Ir(acac)(CO)2 adsorbed on Ir(211) precovered with 6.6 CH3 per nm², 1.82 nm² cell, acac: acetylacetonate by rev-vdW-DF2 => shortest iridium-iridium bond from adsorbate to surface 2.61 Å, minimum bond length from adsorbed-species carbon to surface iridium 1.99 Å, minimum bond length from adsorbed-species oxygen to surface iridium 2.01 Å, d$_{max}$(C-C) within the adsorbate 1.50 Å, d$_{max}$(C-O) within the adsorbate 1.33 Å, intra-adsorbate Ir–O bond length 2.14 Å